octafluorocyclobutane adsorbed on bare amorphous InGaZnO4, coverage 0.86 per nm², intact by r²SCAN+rVV10 (remark: one small patch, and a learned potential made the glass) → nearest nonbonded approach of adsorbate F to surface Zn 2.88 Å, largest Δr(C–F) upon adsorption 0.013 Å, largest C-C bond length change, adsorbed minus free molecule 0.011 Å